Calculated properties

* gallium mononitride, Ga-site Cr (Cr_Ga), total magnetic moment 2 μB for q = +1 and 3 μB for q = 0: r2SCAN + one-dimensional multiphonon theory with HSE06 coupling (remark: other routes probably dominate; such values missed their lab check badly, and real capture can be far faster) direct MPE electron capture cross section at 300 K (initial charge +1) 1.5e-16 cm²